Calculated properties

Q: What does r2SCAN give for Ta on Al's site in luzonite Ga3AlAs4 [P-43m] (an ordered alloy)?
A: The Bader charge of the Ta atom (defect charge +2) is 1.59 e, the Bader charge of the Ta atom (defect charge +1) is 1.46 e and the Bader charge of the Ta atom (defect charge 0) is 1.29 e.

Task: estimate the DD-r2SCAN result for N on O's site next to Ta on Hf's site in monoclinic HfO2 [P21/c] (in its lowest form at each charge) (remark: the pair may not be bound; not checked against measurements).
Answer: relaxation volume (charge +3, Fermi level at the valence band top) -0.7 Å³ and relaxation volume (charge +3, Fermi level at the conduction band bottom) 3.1 Å³

Q: What does r2SCAN give for Ge diffusing by the vacancy mechanism in hexagonal Hf [P63/mmc] (substituting for Hf, as a complex with a vacant Hf site) (remark: this method missed its lab check on differences between solutes)?
A: The activation energy of diffusion with equilibrium vacancies is 3.19 eV and the activation energy of diffusion at a fixed vacancy concentration is 0.67 eV.

Task: estimate the harmonic transition-state theory on rev-vdW-DF2 result for the reaction SiH4* + Br* → SiH3* + HBr* on Si-terminated NbSi2(10-12) precovered with 6.5 Br per nm² (1.53 nm² cell) (remark: this method missed its lab check on clean surfaces' barriers; the surface itself rearranges; the barrier may be too high, as the path starts above the reactants' lowest state; the layer rearranges into a higher form than its reference, and a lower one may exist).
Answer: log10 of the forward rate constant in s⁻¹ (200 °C, per site at unit coverages) -9.5, log10 of the forward rate constant in s⁻¹ (300 °C, per site at unit coverages) -5.9, log10 of the forward rate constant in s⁻¹ (400 °C, per site at unit coverages) -3.3 and log10 of the backward rate constant in s⁻¹ (300 °C, per site at unit coverages) -1.3